Calculated properties

Task: estimate the HSEsol result for Li4HgS3 (space group C2/m, #12).
Answer: formation energy from the elements -1.1 eV/atom

Q: What does r2SCAN+U give for CrMoO4 (space group C2/m)?
A: The formation energy from the elements is -2.1 eV/atom.

Task: estimate the r2SCAN+rVV10 result for Zn3Sn3P4 (space group P1, #1).
Answer: formation energy from the elements -0.2 eV/atom

Q: What does r2SCAN+rVV10 give for elemental selenium (space group P-3m1, #164)?
A: The formation energy from the elements is 0.2 eV/atom.
As measured, Se (amorphous, vitreous) has a formation enthalpy of 5 kJ/mol (298 K).

Q: What does r2SCAN+U give for Fe21Al9O40 (space group C2, #5)?
A: The formation energy from the elements is -2.1 eV/atom.

Task: estimate the r2SCAN result for NaC4O3N2H4Br (space group C2/c, #15).
Answer: formation energy from the elements -0.7 eV/atom

Q: What does r2SCAN+U give for Ru2VO5 (space group I4_1/amd, #141)?
A: The formation energy from the elements is -1.5 eV/atom.

Q: What does r2SCAN give for Y3NiHfN5 (space group C2/m, #12)?
A: The formation energy from the elements is -1.6 eV/atom.

Q: What does r2SCAN give for B1 silver monobromide?
A: The formation energy from the elements is -0.5 eV/atom.
Measurements on it find a formation enthalpy of -100.37 kJ/mol (298 K).

Task: estimate the r2SCAN result for Pt2Cd2In3 (space group Cmc2_1, #36).
Answer: formation energy from the elements -0.4 eV/atom

Task: estimate the r2SCAN result for bismuth sesquioxide (space group R32, #155).
Answer: formation energy from the elements -1.1 eV/atom
As measured, Bi2O3 (P21/c) has a formation enthalpy of -137.1 kcal/mol, or -1.189 eV/atom (291 K).

Task: estimate the r2SCAN+rVV10 result for ε-indium(II) selenide.
Answer: formation energy from the elements -0.7 eV/atom
When InSe (rhombohedral, R3m) is measured, the formation enthalpy is -0.6115 eV/atom (298 K).

Task: estimate the r2SCAN+rVV10 result for BiSi2O4 (space group P1, #1).
Answer: formation energy from the elements -2.6 eV/atom

Task: estimate the r2SCAN+rVV10 result for MnCo2As2 (space group R3m, #160).
Answer: formation energy from the elements -0.1 eV/atom

Q: What does r2SCAN give for Fe6PdCuAl8 (space group P4/mmm, #123)?
A: The formation energy from the elements is -0.3 eV/atom.

Q: What does r2SCAN give for MgPtMoO6 (space group P2/c)?
A: The formation energy from the elements is -1.8 eV/atom.

Task: estimate the r2SCAN result for silver antimony disulfide (space group Fd-3m, #227).
Answer: formation energy from the elements -0.2 eV/atom
Experimentally, AgSbS2 (phase not stated) has a formation enthalpy of -103 kJ/mol (298 K, EMF).

Q: What does r2SCAN+rVV10 give for K3TiMn2P3S (space group Cm, #8)?
A: The formation energy from the elements is -0.8 eV/atom.

Task: estimate the r2SCAN+U result for Lu4FeVO10 (space group P1, #1).
Answer: formation energy from the elements -3.3 eV/atom

Q: What does r2SCAN+U+rVV10 give for Na2VO(SO4)2 (space group Cc, #9)?
A: The formation energy from the elements is -2.0 eV/atom.

Task: estimate the r2SCAN+rVV10 result for BiNb2O7 (space group P-1, #2).
Answer: formation energy from the elements -2.4 eV/atom

Q: What does r2SCAN give for Si5P6H14 (space group I2_13, #199)?
A: The formation energy from the elements is 0.0 eV/atom.

Task: estimate the r2SCAN+rVV10 result for cobaltous sulfide (space group P6_3mc, #186).
Answer: formation energy from the elements -0.5 eV/atom
When CoS (P63/mmc) is measured, the formation enthalpy is -80.8 kJ/mol (298 K).

Task: estimate the PBE0 result for tricalcium borate (space group R-3c, #167).
Answer: formation energy from the elements -3.0 eV/atom
When it is measured, the formation enthalpy is -3421.3 kJ/mol (298 K).